DFT results

At the HSE06 level, the (110) face of zinc-blende mercury selenide (15.5-Å-thick slab) shows an electron affinity (EA) of 5.12 eV. At the rev-vdW-DF2 level, a two-dimensional (2D) nanosheet of rhombohedral bismuth sulfide (Bi2S3) [R-3m, rhombohedral] (1-layer) shows an electron affinity (EA) of 5.50 eV. According to LDA, the (100) face of orthorhombic lithium tantalate (LiTaO3) [Cmcm, orthorhombic] (9.9-Å-thick slab) has an electron affinity (EA) of 4.65 eV. At the HSE06+D3(BJ)-ATM level, a two-dimensional (2D) nanosheet of monoclinic Sn2AsPCl2 [Pm, monoclinic] (1-layer) (remark: doubtful) shows an electron affinity (EA) of 3.83 eV. At the PBEsol level, the (11-20) face of trigonal silver indium selenide (AgInSe2) [P3m1, trigonal] (8.6-Å-thick slab) shows an electron affinity (EA) of 4.71 eV. At the r2SCAN level, the (010) surface of Sn2Si3C2Ge3 [Cm] (3.8 Å film) shows an electron affinity (EA) of 4.02 eV. According to PBE, the (11-20) surface of Zn2SSe [R3m] (7.8 Å film) has an electron affinity (EA) of 3.59 eV. At the LDA level, the (110) surface of Sc3InAlN5 [I4mm] (8.8 Å film) shows an electron affinity (EA) of 3.19 eV. According to PBE, the (010) face of monoclinic Bi4PO4Cl [C2/m, monoclinic] (7.7-Å-thick slab) has an electron affinity (EA) of 3.43 eV. At the PBEsol level, the (100) face of monoclinic aluminum tantalate (AlTaO4) [C2/m, monoclinic] (5.8-Å-thick slab) shows an electron affinity (EA) of 3.31 eV. At the PBEsol level, the (110) face of rock-salt barium sulfide [Fm-3m, cubic] (15.7-Å-thick slab) shows an electron affinity (EA) of 2.23 eV. Measurements on BaS (cubic, Fm-3m) find an electron affinity of 0.84 eV (800 K). At the HSEsol level, the (11-20) surface of wurtzite ZnTe [P63mc] (8.7 Å film) shows an electron affinity (EA) of 3.19 eV. Experiment gives ZnTe (cubic, F-43m) an electron affinity of 3.5 eV. According to HSE06@PBE, a sheet of alpha-PbO [P4/nmm] (1 layer) has an electron affinity (EA) of 1.82 eV. At the PBE level, the (100) surface of HfGeO4 [Cmmm] (13.1 Å film) shows an electron affinity (EA) of 6.85 eV. At the PBE level, the (11-20) face of rhombohedral InBP2 [R3m, rhombohedral] (3.7-Å-thick slab) shows an electron affinity (EA) of 4.19 eV. According to HSE06, the (110) face of chalcopyrite-type zinc tin antimonide (9.0-Å-thick slab) has an electron affinity (EA) of 4.29 eV. According to rVV10, a sheet of SnO [Pmn21] (2 layers) has an electron affinity (EA) of 3.24 eV. As measured, SnO (P4/nmm) has an electron affinity of 3.8 eV (printed film about 4 nm thick, UPS). At the PBE level, the (100) face of orthorhombic Al2SeS [Pmn2_1, orthorhombic] (5.6-Å-thick slab) shows an electron affinity (EA) of 4.41 eV. According to r²SCAN+rVV10, the (11-20) surface of wurtzite CdO [P63mc] (7.3 Å film) has an electron affinity (EA) of 5.09 eV. According to revTPSS, a slab model of the (11-20) surface of InGaSb2 (~9 Å thick, outermost Sb replaced by As) has an electron affinity (EA) of 3.84 eV. At the HSE06@PBE level, the (110) face of carobbiite (potassium fluoride) (9.4-Å-thick slab) shows an electron affinity (EA) of 0.77 eV. According to PBE+D4, the (11-20) face of WZ gallium arsenide (10.0-Å-thick slab) has an electron affinity (EA) of 3.85 eV. In the lab, GaAs (F-43m) shows an electron affinity of 4.07 eV (300 K). According to HSE06, the (11-20) face of trigonal Al2AsSb [P3m1, trigonal] (6.3-Å-thick slab) has an electron affinity (EA) of 4.30 eV. According to PBE, the (11-20) face of ilmenite-type lithium niobate [R-3, rhombohedral] (10.4-Å-thick slab) has an electron affinity (EA) of 3.32 eV. As measured, LiNbO3 (R3c) has an electron affinity of 1.5 eV. According to PBEsol, the (010) face of monoclinic PbCd4S5 [C2/m, monoclinic] (3.9-Å-thick slab) has an electron affinity (EA) of 3.74 eV. According to optB86b-vdW, the (11-20) face of trigonal CdHgTe2 [P3m1, trigonal] (9.2-Å-thick slab) has an electron affinity (EA) of 4.18 eV. At the LDA level, a two-dimensional (2D) nanosheet of hexagonal WSeTe [P6_3mc, hexagonal] (3 layers thick) (remark: doubtful) shows an electron affinity (EA) of 5.58 eV. According to PBE, the (11-20) face of rhombohedral Li2CuAlAs2 [R3m, rhombohedral] (8.3-Å-thick slab) has an electron affinity (EA) of 3.24 eV. At the optB88-vdW level, the (11-20) face of trigonal GeSi5 [P3m1, trigonal] (H-terminated 7.8 Å slab) shows an electron affinity (EA) of 3.60 eV. At the LDA level, a two-dimensional (2D) nanosheet of Mo2Se3Te shows an electron affinity (EA) of 3.92 eV. At the PBEsol level, the (010) face of monoclinic CdTaVO6 [Cm, monoclinic] (7.4-Å-thick slab) shows an electron affinity (EA) of 4.42 eV. At the r²SCAN+D3(BJ) level, the (11-20) face of rhombohedral InAlAsBi [R3m, rhombohedral] (20.1-Å-thick slab) shows an electron affinity (EA) of 4.23 eV.